- orthorhombic Al₆CuNi₂Pt₃ (Cmmm, no. 65): PET-OMat-S (machine-learned potential) wavenumber of the lowest-lying optical phonon at the Brillouin zone centre (negative if imaginary) 73.29 cm⁻¹